{"compound": "BH2N(C(CH3)(NCH3))(CH3) adsorbed on Ru(10-15)", "method": "detailed balance with unit sticking on rev-vdW-DF2", "remark": "this method missed its lab check on binding energies", "log₁₀ of the desorption rate coefficient in s⁻¹ at 200 °C": -18.7, "log₁₀ of the desorption rate coefficient in s⁻¹ at 300 °C": -11.9, "log₁₀ of the desorption rate coefficient in s⁻¹ at 400 °C": -7.2}
{"compound": "ordered PbZr0.5Ti0.5O3", "space_group": "R3m", "system": "phosphorus interstitial defect", "method": "r2SCAN with HSE06 band edges", "remark": "a lower state may be missing; the guest may have taken a host atom's site; the host's gap is unsure", "(1-/3-) thermodynamic transition level above the valence band edge [eV]": 2.89, "(1-/3-) thermodynamic transition level below the conduction band edge [eV]": 0.99}
{"compound": "the gas-phase dissociation InH3(AsH3) → InH3 + AsH3", "method": "ωB97M-V//ωB97X-D3(BJ)", "remark": "not checked against measurements", "bond dissociation energy at 0 K [eV]": 0.28}
{"compound": "SiI(ads) on CoSi(100) with Co/Si termination", "method": "rev-vdW-DF2", "remark": "this method missed its lab check; some starts fell apart, so it may be short-lived", "formation energy w.r.t. SiH4(g) + HI(g) + H2(g) [eV]": -2.04}